DFT results

NaTaWH6 (F-43m)
functional: r2SCAN meta-GGA
volume per atom: 8.1 Å³/atom

CsFe(CO3)2 (P-3)
functional: r2SCAN meta-GGA
magnetic moment: 0.00 μ_B/atom

Eu2MgHfO6 (R3)
functional: the free ion's multiplets
effective magnetic moment of the free f ion at 300 K: 3.1 μB

Mn2Mo2O9 (R-3)
functional: r²SCAN+U
mass per unit volume: 2.77 g/cc
energy above the convex hull of competing phases: 102 meV atom⁻¹

CsNiF3 (caesium nickel fluoride) (Pm-3m)
functional: r²SCAN+U
heat of formation: -2.57 eV atom⁻¹

KReO4 (potassium tetraoxorhenate(VII)) (I41/amd)
functional: r²SCAN+rVV10
heat of formation: -2.02 eV atom⁻¹
lab value: KReO4 (I41/a): formation enthalpy = -1104 kJ/mol (298 K)

LiPdRhI6 (Fdd2)
functional: r²SCAN+rVV10
mass per unit volume: 5.66 g/cc
energy above the convex hull of competing phases: 76 meV atom⁻¹
energy of cohesion: 2.77 eV atom⁻¹

LiSnBO3 (P-1)
functional: HSE06 hybrid DFT
calculated electronic band gap: 3.17 eV